DFT results

When zirconium trisulfide (001) covered by MgPd(110) is calculated with r2SCAN+rVV10 (remark: this method failed a lab check: work of separation), the work per unit area to separate the interface into two free surfaces is 1.30 J/m².

When beryllium silicon nitride (010) covered by ditungsten carbide (010) is calculated with r2SCAN+rVV10 (remark: this method failed a lab check: work of separation), the work per unit area to separate the interface into two free surfaces is 4.01 J/m².

We ran r2SCAN+rVV10 on P42/mnm MgF2(100) on F-43m GaAs(100) and found that its work per unit area to separate the interface into two free surfaces is 0.206 J/m², its shortest film–substrate distance is 2.33 Å and its interface dipole potential is -0.00658 eV.

When hexagonal niobium nitride (10-10) covered by yttrium monoselenide (100) is calculated with r2SCAN+rVV10, the work per unit area to separate the interface into two free surfaces is 2.10 J/m², the shortest film–substrate distance is 2.46 Å and the Φ(YSe) − Φ(NbN) is -2.92 eV.

We ran r2SCAN+rVV10 on magnesium selenide (100) covered by dicalcium silicide (001) and found that its work per unit area to separate the interface into two free surfaces is 0.796 J/m², its shortest film–substrate distance is 2.61 Å and its interface dipole potential is -0.716 eV.

We ran r2SCAN+rVV10 on P63/mmc La(0001) on P63/mcm Zr5Al3C(10-10) and found that its work per unit area to separate the interface into two free surfaces is 2.33 J/m², its shortest film–substrate distance is 3.04 Å and its Φ(La) − Φ(Zr₅Al₃C) is -1.33 eV.

We ran r2SCAN+rVV10 on Fm-3m TiN(100) on Fm-3m ZrN(100) and found that its work per unit area to separate the interface into two free surfaces is 1.24 J/m², its shortest film–substrate distance is 2.17 Å and its Φ(TiN) − Φ(ZrN) is 0.654 eV.

We ran r2SCAN+rVV10 on copper dialuminide (211) covered by tetragonal yttrium disilicide (103) and found that its work per unit area to separate the interface into two free surfaces is 1.89 J/m², its shortest film–substrate distance is 2.20 Å and its Φ(YSi₂) − Φ(CuAl₂) is 0.0676 eV.

When lanthanum oxybromide (001) covered by cadmium telluride (100) is calculated with r2SCAN+rVV10, the work per unit area to separate the interface into two free surfaces is 0.186 J/m², the shortest film–substrate distance is 3.34 Å and the interface dipole potential is 0.426 eV.

We ran r2SCAN+rVV10 on Ba₂Bi₂O₅(100) covered by silver(110) (remark: this method failed a lab check: work of separation) and found that its work per unit area to separate the interface into two free surfaces is 0.684 J/m².

We ran r2SCAN+rVV10 on barium stannate (100) covered by HgCdTe₂(001) [zincblende (100)] and found that its work per unit area to separate the interface into two free surfaces is 0.507 J/m², its shortest film–substrate distance is 2.20 Å and its interface dipole potential is 0.335 eV.

We ran r2SCAN+rVV10 on ZnO₂H₂(001) covered by cobalt monogermanide (100) (remark: this method failed a lab check: work of separation) and found that its work per unit area to separate the interface into two free surfaces is 1.19 J/m².

When scandium monosilicide (001) covered by titanium monosilicide (210) is calculated with r2SCAN+rVV10, the work per unit area to separate the interface into two free surfaces is 2.15 J/m², the shortest film–substrate distance is 2.29 Å and the Φ(TiSi) − Φ(ScSi) is 0.727 eV.

We ran r2SCAN+rVV10 on K₂HgO₂(001) covered by silicon(100) and found that its work per unit area to separate the interface into two free surfaces is 2.53 J/m², its shortest film–substrate distance is 1.58 Å and its interface dipole potential is 1.70 eV.

When germanium(110) covered by strontium pyrotantalate (010) is calculated with r2SCAN+rVV10, the work per unit area to separate the interface into two free surfaces is 0.680 J/m², the shortest film–substrate distance is 2.10 Å and the interface dipole potential is -1.47 eV.

When aluminum niobate (001) covered by molybdenum trioxide (100) is calculated with r2SCAN+rVV10, the work per unit area to separate the interface into two free surfaces is 0.332 J/m², the shortest film–substrate distance is 2.21 Å and the interface dipole potential is -0.389 eV.

We ran r2SCAN+rVV10 on titanium nitride (100) covered by lanthanum monotelluride (100) and found that its work per unit area to separate the interface into two free surfaces is 0.820 J/m², its shortest film–substrate distance is 2.55 Å and its Φ(LaTe) − Φ(TiN) is 0.156 eV.

When V₃S(100) covered by AuSn(10-11), coincidence cell 3 is calculated with r2SCAN+rVV10, the work per unit area to separate the interface into two free surfaces is 2.55 J/m², the shortest film–substrate distance is 2.62 Å and the Φ(AuSn) − Φ(V₃S) is 1.04 eV.

When I4/mcm Zr2Ni(211) on Pm-3m LiTl(110) is calculated with r2SCAN+rVV10, the work per unit area to separate the interface into two free surfaces is 2.11 J/m², the shortest film–substrate distance is 2.55 Å and the Φ(Zr₂Ni) − Φ(LiTl) is 0.246 eV.

When bilayer LiAuI4 is calculated with r2SCAN+rVV10, the energy per unit area required to separate the layers is 0.256 J/m², the interlayer shear stiffness is 17.0 GPa/nm and the van der Waals gap (nucleus to nucleus) is 2.86 Å.

When strontium sulfide (100) covered by indium bismuthide (001) is calculated with r2SCAN+rVV10 (remark: this method failed a lab check: work of separation), the work per unit area to separate the interface into two free surfaces is 0.293 J/m².

When gallium fluoride (10-14) covered by dititanium nitride (111) is calculated with r2SCAN+rVV10 (remark: this method failed a lab check: work of separation), the work per unit area to separate the interface into two free surfaces is 2.92 J/m².

When LaNi₂(111) covered by palladium diantimonide (111) is calculated with r2SCAN+rVV10, the work per unit area to separate the interface into two free surfaces is 3.26 J/m², the shortest film–substrate distance is 2.52 Å and the Φ(PdSb₂) − Φ(LaNi₂) is 2.05 eV.

We ran r2SCAN+rVV10 on R-3m Ba2NF(01-12) on P-3m1 CaMg2Bi2(0001), fit 2 and found that its work per unit area to separate the interface into two free surfaces is 0.756 J/m², its shortest film–substrate distance is 2.00 Å and its interface dipole potential is -1.57 eV.